## rhombohedral YOF [R3̄m], vanadium dopant on an yttrium site
r²SCAN results
vanadium Bader net charge at a total defect charge of +2: 2.28 e
vanadium Bader net charge at a total defect charge of +1: 2.12 e
vanadium Bader net charge at a total defect charge of 0: 1.91 e
vanadium Bader net charge at a total defect charge of -1: 1.54 e
vanadium Bader net charge at a total defect charge of -2: 1.02 e
vanadium Bader net charge at a total defect charge of -3: 0.72 e